DFT results

HgZn4S3Se2 (Imm2, No. 44), (100) face, 7.9 Å thick
functional: GGA-PBEsol
ionization energy: 5.68 eV

ScVO4 (P2/c, No. 13), (010) face, 5.2 Å thick
functional: HISS
ionization energy: 9.57 eV

SrW2O6 (C2/m, No. 12), (010) face, 17.6 Å thick
functional: v2-sregTM
ionization energy: 6.04 eV

MgPb2Sn2S5 (R3m, No. 160), (11-20) face, 8.0 Å thick
functional: GGA-PBEsol
ionization energy: 4.60 eV